Simulation summary

Q: What does PBE give for HfO$_8$Si$_2$Sn (Pmmm, no. 47) (remark: doubtful: it includes the strain energy of another functional's geometry)?
A: The energy of mixing ΔE$_{mix}$ (reference states: Sn$_3$HfO$_8$ and Si$_3$HfO$_8$, both in space group Pmmm) is 19.45 meV per atom.